First-principles data

Formula	Space group	System	Method	V/N [Å3/atom]
LaAl2Si2	P-3m1	-	LDA	20.8
AuNi5Sn2	I4/mmm	-	GGA-PBEsol	13.4
YbNi2Si2	I4/mmm	-	GGA-PBEsol	14.6
KLiCdS2	P3m1	-	TPSSh	23.6
TiRh4Al3	P4/mmm	-	LDA	13.2
Ti4GaGeN2	P-6m2	-	PET-OMat-S (machine-learned potential)	13.1
InGa3PSb3	P3m1	-	LDA	27.1
TaWMo2C4	Pmm2	-	LAK	10.9
Ti2CN	Cmc21	-	OFR2	10.2
MgZnS2	Pmc21	-	r²SCAN	21.1
YCoAl2	Cmcm	-	r2SCAN+SOC	17.7
BaPdZn2Ge	Imm2	under 2 GPa	HSE12s	21.2